AgSr5As3 (P6_3/mcm) was studied in HSE06, where its enthalpy of formation equals -1.0 eV/atom.
Co3ErSi2 (C2/m) was studied in r²SCAN, where its mass density equals 8.13 g/cm3, its formation energy with respect to competing phases equals 75 meV per atom and its electronic density of states at the Fermi level N(E_F) equals 0.41 per eV per atom.